Q: What does r2SCAN give for AlPd<sub>6</sub>Sc<sub>5</sub> (Immm, No. 71)?
A: The V<sub>zz</sub> at the Al nucleus is -0.31 ×10²¹ V/m², the EFG asymmetry (Al) is 0.72, the Al NQCC (absolute value) is 1.09 MHz and the highest NQR transition frequency for Al is 0.301 MHz.

Task: estimate the r2SCAN result for Al<sub>3</sub>MgLa<sub>2</sub> (R-3m, No. 166).
Answer: V<sub>zz</sub> at the La nucleus 9.41 ×10²¹ V/m², EFG asymmetry (La) 0.00, La NQCC (absolute value) 46.9 MHz, highest NQR transition frequency for La 10.0 MHz, V<sub>zz</sub> at the Mg nucleus 0.07 ×10²¹ V/m² and EFG asymmetry (Mg) 0.00